{"formula": "a free-standing (100) film of 8 cation layers cut from tetragonal (P42/nmc) Hf0.5Zr0.5O2", "case": "indexed on a 3.6 × 3.6 × 5.2 Å cell, Hf and Zr in alternate planes, at -3% biaxial strain, bare", "xc": "r²SCAN+rVV10", "remark": "not checked against measurements; the film left that phase as it relaxed, and what it became depends on the search", "mean interplanar spacing of cation planes 1 and 2 over both film surfaces, indexed from each surface inwards [Å]": 1.837, "mean interplanar spacing of cation planes 2 and 3 over both film surfaces, indexed from each surface inwards [Å]": 2.010, "mean interplanar spacing of cation planes 3 and 4 over both film surfaces, indexed from each surface inwards [Å]": 2.023, "mean interplanar spacing of cation planes 4 and 5 over both film surfaces, indexed from each surface inwards [Å]": 1.969}